Calculated properties

1. TiOsCoGa (F-43m): HSEsol (remark: doubtful) calculated E_gap 0.63 eV
2. orthorhombic Ag3CoLa2Si4 (No. 21): r2SCAN (remark: not the ground state) net magnetic moment μ 0.17 Bohr magnetons per atom
3. monoclinic LiSeSbS (No. 6), +1.5% shear strain between [001] and [010]: PBEsol total energy per atom referenced to zero strain 0.047 meV/atom, shear stress component 0.062 GPa
4. tetragonal NiPd4 (No. 139): HSE06 formation energy -0.17 eV per atom
5. hexagonal VZrHfN3 (No. 186): HISS calculated E_gap 0.00 eV
6. orthorhombic AlRu3Ti4 (No. 47): PET-OMat-S (machine-learned potential) cell volume per atom 14.9 Å3/atom
7. monoclinic VTeSe (No. 10): r2SCAN net magnetic moment μ 0.40 Bohr magnetons per atom
8. tetragonal BiZnAgO4 (No. 82): r2SCAN mass per unit volume 6.466 g/cc, ⟨d_NN⟩ 2.005 angstrom, a-axis length 5.459 angstrom, c-axis lattice parameter 7.689 angstrom, average of the 4 shortest interatomic distances from the Bi site 2.030 angstrom